Calculated properties

Q: What does PBE give for the neutral Nb vacancy (V<sub>Nb</sub>) (6-fold site) in ordered Ta<sub>0.5</sub>Nb<sub>0.5</sub>N (space group Cm) (24-atom supercell, referenced to the pure elements)?
A: The ΔE<sub>f</sub> is 3.9 eV.

Q: What does PBE+D2 give for a (110) film of CdO (about 14 Å thick, with Cu for the outermost Cd)?
A: The DOS near E<sub>F</sub> (about ±0.2 eV) is 0.320 states/eV per atom.